[r²SCAN] ScAlN2 (P3m1, No. 156) (remark: doubtful): electron effective mass = 0.80 m_e
[PBEsol] MgCdHf2O6 (R3, No. 146): electron effective mass = 0.43 m_e